First-principles data

Co in the Ni matrix (T = 400 K) / r2SCAN meta-GGA / grain-boundary segregation free energy ΔG$_{seg}$ -0.057 eV / most negative segregation energy -0.047 eV / volume change per solute atom 0.171 Å³
Li in the Co matrix (T = 450 K) / r2SCAN meta-GGA / grain-boundary segregation free energy ΔG$_{seg}$ -0.244 eV / most negative segregation energy -0.508 eV / volume change per solute atom -0.051 Å³
Ir in the Al matrix (T = 850 K) / r2SCAN meta-GGA / grain-boundary segregation free energy ΔG$_{seg}$ -0.657 eV / most negative segregation energy -0.826 eV / volume change per solute atom -7.568 Å³
Cd in the Pd matrix (T = 650 K) / r2SCAN meta-GGA / grain-boundary segregation free energy ΔG$_{seg}$ -0.120 eV / most negative segregation energy -0.278 eV / volume change per solute atom 3.515 Å³